Computed values

crystal & symmetry & case & theory & remark & result \\
\hline
monoclinic hafnium(IV) oxide & P2$_1$/c, #14 & $\mathrm{Ta_{Hf}}$–$\mathrm{N_{O}}$ pair, charge +1, spin 1/2, on the O site with 3 Hf at a mean 2.08 Å, about C1 symmetry, nucleus: Hf with 6 O at 2.05 to 2.24 Å and 1 N at 2.16 Å, 2.16 Å from the atom with the most spin & HSE06 hybrid DFT & hardly checked against measurements for such a metal; this charge is never the stable one; the isotropic part lacks core polarization & Hf-177 isotropic HFCC -19.4 MHz; axial part (A∥ − A$_{iso}$)/2 of the ¹⁷⁷Hf hyperfine tensor 1.24 MHz \\
α-quartz SiO2 & P3221 & B on Si's site next to interstitial Li, charge +1, spin 1/2, about C1 symmetry, nucleus: Si with 4 O at 1.60 to 1.63 Å, 3.45 Å from the atom with the most spin & DD-PBE0 on HSE06 geometries & the isotropic part lacks core polarization & Fermi-contact hyperfine coupling a for silicon-29 1.95 MHz; ²⁹Si anisotropic HFCC A$_{aniso}$ (A∥ = A$_{iso}$ + 2A_aniso) -0.42 MHz \\